Calculated properties

Crystal; Symmetry; System; Method; Remark; Equilibrium activation energy Q for diffusion via Zr vacancies in the Zr-rich limit, measured from its lowest-energy site [eV]; Q (V_Zr mechanism, equilibrium, C-rich, from the most stable site) [eV]
ZrC; Fm3̄m; Ta dissolved, chemical potentials bounded by the elemental phases or spontaneous vacancy formation, competing compounds not considered; r²SCAN; "this method missed its lab check; this route is in doubt"; 12.65; 11.51